At the r2SCAN level, LiHF$_{2}$ in R-3m shows a V/N of 8.3 Å^3/atom.